Computed values

Crystal; System; Theory; Remark; Transition-state energy relative to that on the clean surface, both referenced to the gas phase [eV]
CH3OH* → CH2OH* + H* on Ru(0001) with 3.1 nm⁻² of preadsorbed N,N'-dimethylacetamidinate; 1.59 nm² cell, Me-amd: N,N'-dimethylacetamidinate; r2SCAN+rVV10//rev-vdW-DF2; "the same calculation in rev-vdW-DF2 missed its lab check on clean surfaces' barriers; it binds differently on the clean surface; the clean surface's cell may differ in width"; 0.52
the reaction H2O* + Cl* → HCl* + OH* on Mo(110) precovered with 8.9 Cl per nm²; 1.12 nm² cell; optB88-vdW//rev-vdW-DF2; "the same calculation in rev-vdW-DF2 missed its lab check on clean surfaces' barriers; the layer rearranges into a higher form than its reference, and a lower one may exist; it binds differently on the clean surface; the clean surface's value is doubtful"; 1.34
reaction Rh(C2H4)2(acac)* → Rh(C2H4)2* + acac* on Rh(211) precovered with 5.6 Al per nm²; 1.78 nm² cell, acac: acetylacetonate; rev-vdW-DF2; "this method missed its lab check on clean surfaces' barriers; it binds differently on the clean surface"; -0.28
the reaction Ir(cod)(Cp)* → Ir(cyclo[CCH2CH2CHCHCH2CH2CH])(Cp)* + H* on Ir(211) precovered with 7.7 CO per nm²; 1.82 nm² cell, cod: 1,5-cyclooctadiene; rev-vdW-DF2; "this method missed its lab check on clean surfaces' barriers; the clean surface was searched harder than the layer; it binds differently on the clean surface"; 1.97